Calculated properties

| compound | space group | case | theory | remark | result | experiment |
|---|---|---|---|---|---|---|
| rhombohedral BaGeF₆ (barium hexafluorogermanate) | R-3m, No. 166 | Al replacing Ge (Al_Ge) | r2SCAN with HSE06 band edges | further charges may be stable | (-1/0) level relative to the valence band maximum 2.89 eV; (-1/0) level's depth below the conduction band minimum 5.68 eV | - |
| tetragonal BeCdSi₂P₄ | I-4, No. 82 | As replacing Si (As_Si), Wyckoff position 2d (0, 0.5, 0.75) | r2SCAN with HSE06 band edges | - | (0/+1) level relative to the valence band maximum 1.56 eV; (0/+1) level's depth below the conduction band minimum 0.50 eV; (-1/0) level relative to the valence band maximum 1.86 eV; (-1/0) level's depth below the conduction band minimum 0.20 eV | - |
| monoclinic TbHo₃S₆ | P2₁/m, No. 11 | Zr replacing Ho (Zr_Ho), at (0.16, 0.25, 0.58) on a 2e lattice site | HSE06 | 4f levels left out | (0/+1) level relative to the valence band maximum 1.86 eV; (0/+1) level's depth below the conduction band minimum 0.04 eV | - |
| cubic ordered In₀.₂₅Al₀.₇₅P | P-43m, No. 215 | interstitial Al (Alᵢ) | r2SCAN with HSE06 band edges | further charges may be stable | (+2/+3) level relative to the valence band maximum 1.26 eV; (+2/+3) level's depth below the conduction band minimum 1.15 eV; (+1/+2) level relative to the valence band maximum 1.81 eV; (+1/+2) level's depth below the conduction band minimum 0.60 eV; (0/+1) level relative to the valence band maximum 2.33 eV; (0/+1) level's depth below the conduction band minimum 0.08 eV | - |
| yavapaiite-type BaGe(PO4)2 | C2/m | F on O's site, site 4i at 0.32 0 0.88 | HSE06 | - | (-1/+1) level relative to the valence band maximum 4.38 eV; (-1/+1) level's depth below the conduction band minimum 2.16 eV | - |
| tetragonal AgCuAl₂Te₄ | I-4, No. 82 | Al vacancy defect (v_Al), Wyckoff position 2d (0, 0.5, 0.75) | HSE06 | - | (-2/-1) level relative to the valence band maximum 0.70 eV; (-2/-1) level's depth below the conduction band minimum 1.42 eV; (-3/-2) level relative to the valence band maximum 1.10 eV; (-3/-2) level's depth below the conduction band minimum 1.02 eV | - |
| tetragonal Tb₂Ti₂O₅S₂ | I4/mmm, No. 139 | O vacancy defect (v_O), Wyckoff position 8g (0, 0.5, 0.1) | r2SCAN with HSE06 band edges | further charges may be stable; 4f levels left out | (0/+2) level relative to the valence band maximum 1.50 eV; (0/+2) level's depth below the conduction band minimum 0.39 eV | - |
| SrV2O6 | C2/m | Mo on V's site | HSE06 | The perfect crystal gains by a distortion that a defect or a carrier set off in another calculation, so it is probably unstable at 0 K, and these numbers are for the undistorted form | (0/+1) level relative to the valence band maximum 3.02 eV; (0/+1) level's depth below the conduction band minimum 0.98 eV | - |
| cubic Zn₃BeSe₄ | P-43m, No. 215 | Al replacing Zn (Al_Zn) | DD-RSH-CAM | - | (-1/+1) level relative to the valence band maximum 3.45 eV; (-1/+1) level's depth below the conduction band minimum 0.15 eV | - |
| monoclinic GeTa₂O₆ | Cc, No. 9 | antisite Ge on the Ta sublattice (Ge_Ta), 4a site at (0.16, 0.25, 0.37) | HSE06 | further charges may be stable | (0/+1) level relative to the valence band maximum 0.64 eV; (0/+1) level's depth below the conduction band minimum 2.66 eV; (-1/0) level relative to the valence band maximum 0.71 eV; (-1/0) level's depth below the conduction band minimum 2.59 eV | - |
| orthorhombic Y₂Mo₃O₁₂ (yttrium molybdate) | Pba2, No. 32 | N replacing O (N_O), direct coordinates 0.01 0.37 0.43, Wyckoff symbol 4c | r2SCAN with HSE06 band edges | - | (0/+1) level relative to the valence band maximum 0.94 eV; (0/+1) level's depth below the conduction band minimum 4.09 eV; (-1/0) level relative to the valence band maximum 2.34 eV; (-1/0) level's depth below the conduction band minimum 2.69 eV | - |
| tetragonal ordered Ba₀.₈Sr₀.₂O | I4/m, No. 87 | Cl replacing O (Cl_O), Wyckoff position 2b at (0, 0, 0.5) | r2SCAN with HSE06 band edges | - | (0/+1) level relative to the valence band maximum 3.49 eV; (0/+1) level's depth below the conduction band minimum 0.00 eV | - |
| monoclinic MgZn₂Te₃ | Cc, No. 9 | N replacing Te (N_Te), 4a site at (0.37, 0.41, 0.11) | r2SCAN+rVV10 with HSE06 band edges | - | (-1/0) level relative to the valence band maximum 0.08 eV; (-1/0) level's depth below the conduction band minimum 2.51 eV | - |
| dolomite-type barium titanium borate | - | O vacancy defect (v_O) | HSE06 | further charges may be stable; The perfect crystal gains by a distortion that a defect or a carrier set off in another calculation, so it is probably unstable at 0 K, and these numbers are for the undistorted form | (+1/+2) level relative to the valence band maximum 3.30 eV; (+1/+2) level's depth below the conduction band minimum 0.94 eV | - |
| ferroelectric LiTaO3 | R3c | Mo on Li's site | DD-RSH-CAM | - | (+4/+5) level relative to the valence band maximum 2.77 eV; (+4/+5) level's depth below the conduction band minimum 3.91 eV; (+3/+4) level relative to the valence band maximum 3.22 eV; (+3/+4) level's depth below the conduction band minimum 3.46 eV; (+2/+3) level relative to the valence band maximum 3.62 eV; (+2/+3) level's depth below the conduction band minimum 3.07 eV | - |
| SrCa2Te3 | Immm | interstitial Te | HSE06 | - | (0/+1) level relative to the valence band maximum 0.03 eV; (0/+1) level's depth below the conduction band minimum 2.30 eV | - |
| rhombohedral SmOF | - | magnesium replacing samarium | HSE06 | further charges may be stable; 4f levels left out | (-1/0) level relative to the valence band maximum 0.91 eV; (-1/0) level's depth below the conduction band minimum 5.32 eV | - |
| orthorhombic CoSbS₃ | Pnma, No. 62 | Sb vacancy defect (v_Sb) | HSE06 | - | (-3/-1) level relative to the valence band maximum 0.70 eV; (-3/-1) level's depth below the conduction band minimum 0.36 eV | - |
| trigonal BiSnSbO₆ | P312, No. 149 | Sb vacancy defect (v_Sb) | r2SCAN with HSE06 band edges | further charges may be stable | (-5/-3) level relative to the valence band maximum 1.40 eV; (-5/-3) level's depth below the conduction band minimum 2.05 eV | - |
| monoclinic InAlTe₃ | Cc, No. 9 | In vacancy defect (v_In) | HSE06 | - | (-3/-2) level relative to the valence band maximum 1.25 eV; (-3/-2) level's depth below the conduction band minimum 0.35 eV | - |
| monoclinic LaCuS₂ | P2₁/c, No. 14 | N replacing S (N_S), at (0.09, 0.73, 0.5) on a 4e lattice site | HSE06 | - | (-1/+1) level relative to the valence band maximum 0.44 eV; (-1/+1) level's depth below the conduction band minimum 1.75 eV | - |
| monoclinic Rb₃Ac₂BiS₆ | C2/m, No. 12 | F replacing S (F_S), crystallographic position 8j, x/a = 0.23, y/b = 0.34, z/c = 0.71 | r2SCAN+rVV10 with HSE06 band edges | - | (0/+1) level relative to the valence band maximum 2.46 eV; (0/+1) level's depth below the conduction band minimum 1.30 eV; (-1/0) level relative to the valence band maximum 2.50 eV; (-1/0) level's depth below the conduction band minimum 1.26 eV | - |
| monoclinic AuAsO₄ | C2/c, No. 15 | Cr replacing As (Cr_As) | r2SCAN with HSE06 band edges | - | (0/+1) level relative to the valence band maximum 1.30 eV; (0/+1) level's depth below the conduction band minimum 2.42 eV; (-1/0) level relative to the valence band maximum 3.04 eV; (-1/0) level's depth below the conduction band minimum 0.67 eV | - |
| α-zirconium diiodide | - | O replacing I (O_I), at (0.95, 0.25, 0.65) on a 2e lattice site | r2SCAN+rVV10 with HSE06 band edges | further charges may be stable | (0/+1) level relative to the valence band maximum 0.50 eV; (0/+1) level's depth below the conduction band minimum 0.15 eV | - |
| monoclinic SbO₂F | Cc, No. 9 | C replacing O (C_O), 4a site at (0.24, 0.38, 0.26) | HSE06 | further charges may be stable | (+2/+4) level relative to the valence band maximum 2.03 eV; (+2/+4) level's depth below the conduction band minimum 1.20 eV; (0/+2) level relative to the valence band maximum 2.36 eV; (0/+2) level's depth below the conduction band minimum 0.87 eV; (-2/0) level relative to the valence band maximum 2.76 eV; (-2/0) level's depth below the conduction band minimum 0.48 eV | - |
| trigonal ScTiSbO₆ | P-31c, No. 163 | H in an interstitial position (Hᵢ) | HSE06 | further charges may be stable | (0/+1) level relative to the valence band maximum 3.79 eV; (0/+1) level's depth below the conduction band minimum 0.64 eV | - |
| monoclinic ordered Hf₀.₅Zr₀.₅O₂ | Pc, No. 7 | Sr-Al pair (Sr_Hf–Al_Hf), chemically ordered alloy | HSE06 | the host may rearrange around Al_Hf–Sr_Hf(0); the host may rearrange around Al_Hf–Sr_Hf(-1) | (-1/0) level relative to the valence band maximum 0.78 eV; (-1/0) level's depth below the conduction band minimum 4.81 eV | - |
| 4H-silicon carbide | - | B replacing Si (B_Si) | HSE06 | - | (-1/0) level relative to the valence band maximum 0.29 eV; (-1/0) level's depth below the conduction band minimum 2.85 eV | SiC (4H, P63mc): defect level above the valence band = 0.35 eV (for B, acceptor, Si site), defect level above the valence band = 0.3 eV (for B, acceptor, shallowest site) |
| monoclinic Ba₃As₂P₄O₁₆ | C2/c, No. 15 | Se replacing As (Se_As) | r2SCAN with HSE06 band edges | further charges may be stable | (-1/+1) level relative to the valence band maximum 2.64 eV; (-1/+1) level's depth below the conduction band minimum 3.53 eV | - |
| monoclinic Ca₃HfZr₂N₆ | C2/m, No. 12 | Zr vacancy defect (v_Zr) | r2SCAN with HSE06 band edges | further charges may be stable | (-3/+2) level relative to the valence band maximum 0.85 eV; (-3/+2) level's depth below the conduction band minimum 0.56 eV; (-4/-3) level relative to the valence band maximum 0.86 eV; (-4/-3) level's depth below the conduction band minimum 0.55 eV | - |
| triclinic BiNbO₄ (bismuth niobate) | P-1, No. 2 | interstitial Bi (Biᵢ) | r2SCAN with HSE06 band edges | further charges may be stable | (+1/+3) level relative to the valence band maximum 2.86 eV; (+1/+3) level's depth below the conduction band minimum 0.98 eV | - |
| tetragonal ordered Mg₀.₅Cd₀.₅Te | I-42d, No. 122 | vanadium replacing Mg | r2SCAN+rVV10 with HSE06 band edges | - | (0/+1) level relative to the valence band maximum 1.13 eV; (0/+1) level's depth below the conduction band minimum 1.32 eV | - |